First-principles data

SrMg4Pd (Pmma) by r2SCAN, for the best-conducting or the mean polarisation -> energy of the first plasmon for the polarisation of highest conductivity or averaged over polarisations 9.49 eV
Au2SiF8 (P-1) by r2SCAN+rVV10 -> magnetic moment 0.0 μB/atom